First-principles data

At the G₀W₀@r²SCAN level, AlSi2 (I41/amd, no. 141) shows a G0W0 electron lifetime at 2 eV of 9.8 fs, an electron λ_inel (2 eV, G₀W₀) of 5.7 nm, an electron λ_inel (5 eV, G₀W₀) of 1.9 nm, a G0W0 hole lifetime at 2 eV of 3.9 fs and an inelastic scattering length of holes at 2 eV in the G0W0 approximation of 2.2 nm. At the G₀W₀@r²SCAN level, LiBa3Ca4 (R-3m) (start: r²SCAN) shows a G0W0 electron lifetime at 2 eV of 2.5 fs, an electron λ_inel (2 eV, G₀W₀) of 0.5 nm, a G0W0 hole lifetime at 2 eV of 1.2 fs, an inelastic scattering length of holes at 2 eV in the G0W0 approximation of 0.7 nm and an electron λ_inel (5 eV, G₀W₀) of 0.1 nm. At the G₀W₀@r²SCAN level, HfTi3 (P63/mmc, no. 194) (start: r²SCAN) shows a G0W0 electron lifetime at 2 eV of 2.5 fs, an electron λ_inel (2 eV, G₀W₀) of 0.6 nm, a G0W0 hole lifetime at 2 eV of 3.1 fs, an inelastic scattering length of holes at 2 eV in the G0W0 approximation of 0.8 nm and an electron λ_inel (5 eV, G₀W₀) of 0.3 nm. According to G₀W₀@r²SCAN, NaPd3H (Amm2, no. 38) has a G0W0 electron lifetime at 2 eV of 7.2 fs, an electron λ_inel (2 eV, G₀W₀) of 6.4 nm, an electron λ_inel (5 eV, G₀W₀) of 1.7 nm, a G0W0 hole lifetime at 2 eV of 2.5 fs and an inelastic scattering length of holes at 2 eV in the G0W0 approximation of 0.6 nm. At the G₀W₀@r²SCAN level, η-Ti3Cu3O (start: r²SCAN) shows a G0W0 electron lifetime at 2 eV of 3.0 fs, an electron λ_inel (2 eV, G₀W₀) of 0.3 nm, a G0W0 hole lifetime at 2 eV of 5.8 fs, an inelastic scattering length of holes at 2 eV in the G0W0 approximation of 0.5 nm and an electron λ_inel (5 eV, G₀W₀) of 0.3 nm. According to G₀W₀@r²SCAN, AlB2-type TaB2 (P6/mmm) has a G0W0 electron lifetime at 2 eV of 9.4 fs, an electron λ_inel (2 eV, G₀W₀) of 9.0 nm, an electron λ_inel (5 eV, G₀W₀) of 2.1 nm, a G0W0 hole lifetime at 2 eV of 13.0 fs and an inelastic scattering length of holes at 2 eV in the G0W0 approximation of 11.6 nm. According to G₀W₀@r²SCAN, Sr2AuTe (R-3m, no. 166) has a G0W0 electron lifetime at 2 eV of 1.9 fs, an electron λ_inel (2 eV, G₀W₀) of 0.8 nm and an electron λ_inel (5 eV, G₀W₀) of 0.7 nm. According to G₀W₀@r²SCAN, Pd3Pt2In3 (Cmmm, no. 65) (start: r²SCAN) has a G0W0 electron lifetime at 2 eV of 11.2 fs, an electron λ_inel (2 eV, G₀W₀) of 11.9 nm, a G0W0 hole lifetime at 2 eV of 11.1 fs, an inelastic scattering length of holes at 2 eV in the G0W0 approximation of 2.0 nm and an electron λ_inel (5 eV, G₀W₀) of 2.9 nm. At the G₀W₀@r²SCAN level, Sc3HfN4 (Cmmm) shows a G0W0 electron lifetime at 2 eV of 6.6 fs, an electron λ_inel (2 eV, G₀W₀) of 5.3 nm and an electron λ_inel (5 eV, G₀W₀) of 0.8 nm. According to G₀W₀@r²SCAN, CuAl4 (I4/mmm) has a G0W0 electron lifetime at 2 eV of 14.1 fs, an electron λ_inel (2 eV, G₀W₀) of 19.3 nm, an electron λ_inel (5 eV, G₀W₀) of 4.2 nm, a G0W0 hole lifetime at 2 eV of 14.8 fs and an inelastic scattering length of holes at 2 eV in the G0W0 approximation of 14.2 nm. At the G₀W₀@r²SCAN level, LiWN2 (P63/mmc, no. 194) (start: r²SCAN) shows a G0W0 electron lifetime at 2 eV of 1.2 fs, an electron λ_inel (2 eV, G₀W₀) of 0.6 nm, a G0W0 hole lifetime at 2 eV of 2.8 fs, an inelastic scattering length of holes at 2 eV in the G0W0 approximation of 1.1 nm and an electron λ_inel (5 eV, G₀W₀) of 0.5 nm. At the G₀W₀@r²SCAN level, TlIn2Pb (P4/mmm, no. 123) shows a G0W0 electron lifetime at 2 eV of 9.3 fs, an electron λ_inel (2 eV, G₀W₀) of 12.2 nm, an electron λ_inel (5 eV, G₀W₀) of 2.6 nm, a G0W0 hole lifetime at 2 eV of 7.8 fs and an inelastic scattering length of holes at 2 eV in the G0W0 approximation of 8.2 nm. At the G₀W₀@r²SCAN level, GaAl2C (P3m1, no. 156) shows a G0W0 electron lifetime at 2 eV of 15.4 fs, an electron λ_inel (2 eV, G₀W₀) of 12.2 nm, an electron λ_inel (5 eV, G₀W₀) of 2.5 nm, a G0W0 hole lifetime at 2 eV of 2.7 fs and an inelastic scattering length of holes at 2 eV in the G0W0 approximation of 1.4 nm. According to G₀W₀@r²SCAN, Cu4Au7Ge (P4/mmm, no. 123) (start: r²SCAN) has a G0W0 electron lifetime at 2 eV of 14.3 fs, an electron λ_inel (2 eV, G₀W₀) of 13.7 nm, a G0W0 hole lifetime at 2 eV of 21.3 fs, an inelastic scattering length of holes at 2 eV in the G0W0 approximation of 3.4 nm and an electron λ_inel (5 eV, G₀W₀) of 3.2 nm. According to G₀W₀@r²SCAN, Mo2Ru (I4/mmm, no. 139) (start: r²SCAN) has a G0W0 electron lifetime at 2 eV of 4.6 fs, an electron λ_inel (2 eV, G₀W₀) of 1.7 nm, a G0W0 hole lifetime at 2 eV of 7.4 fs, an inelastic scattering length of holes at 2 eV in the G0W0 approximation of 3.7 nm and an electron λ_inel (5 eV, G₀W₀) of 1.5 nm. At the G₀W₀@r²SCAN level, PdTe4 (Pmna, no. 53) shows a G0W0 electron lifetime at 2 eV of 4.8 fs, an electron λ_inel (2 eV, G₀W₀) of 2.2 nm, an electron λ_inel (5 eV, G₀W₀) of 1.8 nm, a G0W0 hole lifetime at 2 eV of 4.6 fs and an inelastic scattering length of holes at 2 eV in the G0W0 approximation of 1.8 nm. According to G₀W₀@r²SCAN, Zr2Te3 (R-3, no. 148) has a G0W0 electron lifetime at 2 eV of 2.7 fs, an electron λ_inel (2 eV, G₀W₀) of 0.5 nm, an electron λ_inel (5 eV, G₀W₀) of 0.9 nm, a G0W0 hole lifetime at 2 eV of 9.0 fs and an inelastic scattering length of holes at 2 eV in the G0W0 approximation of 3.4 nm. According to G₀W₀@r²SCAN, SrTaN2 (R-3m) has a G0W0 electron lifetime at 2 eV of 3.6 fs, an electron λ_inel (2 eV, G₀W₀) of 1.4 nm and an electron λ_inel (5 eV, G₀W₀) of 1.0 nm. According to G₀W₀@r²SCAN, In4S5 (I4/m) (start: r²SCAN) has a G0W0 electron lifetime at 2 eV of 4.2 fs, an electron λ_inel (2 eV, G₀W₀) of 2.2 nm, a G0W0 hole lifetime at 2 eV of 20.2 fs, an inelastic scattering length of holes at 2 eV in the G0W0 approximation of 3.0 nm and an electron λ_inel (5 eV, G₀W₀) of 1.3 nm. According to G₀W₀@r²SCAN, SnTe3 (P4/mmm) has a G0W0 electron lifetime at 2 eV of 6.6 fs, an electron λ_inel (2 eV, G₀W₀) of 8.3 nm, an electron λ_inel (5 eV, G₀W₀) of 2.6 nm, a G0W0 hole lifetime at 2 eV of 10.0 fs and an inelastic scattering length of holes at 2 eV in the G0W0 approximation of 8.9 nm. At the G₀W₀@r²SCAN level, NbNiH3 (Cmcm) shows a G0W0 electron lifetime at 2 eV of 3.1 fs, an electron λ_inel (2 eV, G₀W₀) of 1.1 nm, an electron λ_inel (5 eV, G₀W₀) of 0.5 nm, a G0W0 hole lifetime at 2 eV of 6.1 fs and an inelastic scattering length of holes at 2 eV in the G0W0 approximation of 1.2 nm. At the G₀W₀@r²SCAN level, Sn5Bi6 (R-3m, no. 166) (start: r²SCAN) shows a G0W0 electron lifetime at 2 eV of 8.6 fs, an electron λ_inel (2 eV, G₀W₀) of 12.0 nm, a G0W0 hole lifetime at 2 eV of 6.8 fs, an inelastic scattering length of holes at 2 eV in the G0W0 approximation of 6.6 nm and an electron λ_inel (5 eV, G₀W₀) of 2.9 nm. According to G₀W₀@r²SCAN, Ca3ReN3 (Cmcm) (start: r²SCAN) has a G0W0 electron lifetime at 2 eV of 1.7 fs, an electron λ_inel (2 eV, G₀W₀) of 0.5 nm and an electron λ_inel (5 eV, G₀W₀) of 0.3 nm. According to G₀W₀@r²SCAN, Ti4Ir3 (C2/m, no. 12) (start: r²SCAN) has a G0W0 electron lifetime at 2 eV of 3.7 fs, an electron λ_inel (2 eV, G₀W₀) of 0.8 nm, a G0W0 hole lifetime at 2 eV of 8.1 fs, an inelastic scattering length of holes at 2 eV in the G0W0 approximation of 3.2 nm and an electron λ_inel (5 eV, G₀W₀) of 0.7 nm.